DFT results

r2SCAN with HSE06 band edges gives the silicon interstitial in InAl3As4 (space group P-43m) (chemically ordered alloy) (remark: a lower state may be missing; such peaks were too low in GaN) a photoluminescence peak energy for radiative recombination of a valence-band hole with the defect in charge state +1 of 0.78 eV. r2SCAN+rVV10 with HSE06 band edges gives Pb on Mo's site in 3R-MoS2 (space group R3m) (remark: such peaks were too low in GaN) a photoluminescence peak energy for radiative recombination of a valence-band hole with the defect in charge state -2 of 0.86 eV. r2SCAN with HSE06 band edges gives the palladium interstitial in Al7BN8 (space group Cm) (chemically ordered alloy) (remark: a lower state may be missing; such peaks were too low in GaN) an emission peak energy for radiative electron capture in charge state +1 of 2.68 eV. r2SCAN with HSE06 band edges gives the potassium interstitial in C-type scandium oxide (remark: the carriers may be the host's own; a lower state may be missing; such peaks were too low in GaN) a photoluminescence peak energy for radiative recombination of a valence-band hole with the defect in charge state 0 of 3.50 eV. r2SCAN with HSE06 band edges gives the magnesium interstitial in α-beryllium oxide (remark: a lower state may be missing; the guest may have taken a host atom's site; the carriers may be the host's own; such peaks were too low in GaN) a photoluminescence peak energy for radiative recombination of a valence-band hole with the defect in charge state 0 of 4.25 eV. r2SCAN+rVV10 with HSE06 band edges predicts that iodine substituting for antimony in Al4Sb3As (space group P-43m) (chemically ordered alloy) (remark: a charge may not be stable; such peaks were too low in GaN) has a photoluminescence peak energy for radiative recombination of a valence-band hole with the defect in charge state +1 of 0.61 eV. r2SCAN with HSE06 band edges + a polaron self-interaction correction predicts that rhodium substituting for aluminum in zinc blende aluminum phosphide (space group F-43m) (remark: such peaks were too low in GaN) has an emission peak energy for radiative electron capture in charge state +1 of 1.10 eV. r2SCAN with HSE06 band edges predicts that the potassium interstitial in boron carbide (B4C) (space group Cm) (remark: a lower state may be missing; the carriers may be the host's own; such peaks were too low in GaN) has a photoluminescence peak energy for radiative recombination of a valence-band hole with the defect in charge state 0 of 2.26 eV. r2SCAN+rVV10 with HSE06 band edges gives ruthenium substituting for antimony in BiSbTe3 (space group P2/m) (chemically ordered alloy) (remark: an unsure finite-size correction; such peaks were too low in GaN; this method missed its lab check on levels) an emission peak energy for radiative electron capture in charge state 0 of 0.38 eV.